With PBEsol on HSE06 geometries, we obtain for C on N's site next to Ge on Al's site in wurtzite AlN (P63mc) (charge -1, spin 1/2, about Cs symmetry, nucleus: Al with 4 N at 1.88 to 1.90 Å, 5.23 Å from the atom with the most spin, mean of 2 alike) (remark: this charge is never the stable one) a ²⁷Al quadrupolar coupling constant of 1.80 MHz and a ∫(ρ↑ − ρ↓) dV over the atom's Voronoi cell of 0.004 electrons.
With r2SCAN on HSE06 geometries, we obtain for the (Ge(Y) + Al(Y)) complex in cubic yttrium sesquioxide (Ia-3) (charge 0, spin 1/2, on the Y site with 6 O at a mean 2.28 Å and the Y site with 6 O at a mean 2.28 Å, about C1 symmetry, nucleus: Al with 4 O at 1.82 to 1.89 Å, part of the defect, 3.87 Å from the atom with the most spin) (remark: this charge is never the stable one) a ²⁷Al quadrupolar coupling constant of -5.35 MHz and a ∫(ρ↑ − ρ↓) dV over the atom's Voronoi cell of 0.000 electrons.